Computed values

compound  system  theory  remark  ¹⁷O NMR quadrupolar coupling parameter C_Q [MHz]
amorphous InGaZnO4 quenched at 3 K/ps  O atom (bonded to 3 In; to 3 In and 1 Zn without the defect; 3.77 Å from the defect) at an O vacancy (charge +2; the missing O was bonded to 1 In, 1 Ga and 2 Zn; nearest metals Zn at 2.2 Å, In at 2.5 Å, Ga at 2.7 Å, Zn at 3.0 Å and In at 3.5 Å)  LAK on r2SCAN geometries  such values missed their lab check; a learned potential made the glass; includes a lasting rearrangement of the glass  4.95